Crystal; Symmetry; Case; Method; Remark; Result
monoclinic Pt2AuCu2; C2/m, #12; -; DFT (r2SCAN); -; "density of states within about 0.4 eV of the Fermi level 0.601 states/eV per atom; highest zone-centre vibration of the computed cell 192.8 cm⁻¹"
Pt4S5Te3; P3m1; -; rVV10; -; "density of states within about 0.4 eV of the Fermi level 0.278 states/eV per atom; shear modulus (Hill average) 20.02 GPa; Young's modulus (Hill average) 52.21 GPa; elastic constant C11 114.5 GPa; elastic constant C12 42.05 GPa; elastic constant C13 29.70 GPa"
orthorhombic Ti3TaNb2Mo3Al3; Cmm2, #35; -; DFT-PBEsol; -; "density of states within about 0.4 eV of the Fermi level 0.564 states/eV per atom; shear modulus (Hill average) 78.48 GPa; Young's modulus (Hill average) 203.3 GPa; highest zone-centre vibration of the computed cell 327.5 cm⁻¹; energy of mixing from TiNbMoAl and TiTaMoAl in the P4mm structure 0.228 meV/atom; Poisson's ratio (Hill average) 0.295"
monoclinic CdSc2In; C2/m, #12; -; DFT-PBEsol; -; "density of states within about 0.4 eV of the Fermi level 0.784 states/eV per atom; highest zone-centre vibration of the computed cell 242.6 cm⁻¹"
monoclinic CaMo2O5; P21/m, #11; (100) in-plane biaxial strain of -1.5%; TM; -; density of states within about 0.4 eV of the Fermi level 0.412 states/eV per atom
orthorhombic Ba2Cl5; Ibam, #72; -; AM05; -; density of states within about 0.4 eV of the Fermi level 0.234 states/eV per atom
orthorhombic Sr2ZnCuO4; Amm2, #38; -; DFT (r2SCAN); -; "density of states within about 0.4 eV of the Fermi level 0.303 states/eV per atom; spin polarisation near the Fermi level -77.13 %; highest zone-centre vibration of the computed cell 615.7 cm⁻¹; largest spin moment on one atom 0.569 μB; energy of mixing from SrZnO2 and SrCuO2 in the Cmcm structure 24.29 meV/atom"
Cu3NiAl8; Pm-3m; on the lattice of NiPt3Al8; hybrid DFT (HSE06); doubtful; density of states within about 0.4 eV of the Fermi level 0.247 states/eV per atom
La3Y3InGa2Ge3; C2; -3% biaxial strain in the (001) plane; DFT-PBEsol; -; "density of states within about 0.4 eV of the Fermi level 0.711 states/eV per atom; energy relative to the unstrained cell 23.02 meV/atom; mean in-plane stress, positive in tension -5.139 GPa"
hexagonal ScCo3B2; P6/mmm, #191; -; hybrid DFT (HSE06); doubtful: it relaxed to a cell whose proportions differ from the given one's by over 8%; "density of states within about 0.4 eV of the Fermi level 0.244 states/eV per atom; highest zone-centre vibration of the computed cell 783.3 cm⁻¹"
orthorhombic Ga3NSb2; Pmm2, #25; -; rev-vdW-DF2; -; density of states within about 0.4 eV of the Fermi level 0.221 states/eV per atom
HfNb2Mo; Cmmm; -; hybrid DFT (HSE06); -; density of states within about 0.4 eV of the Fermi level 0.902 states/eV per atom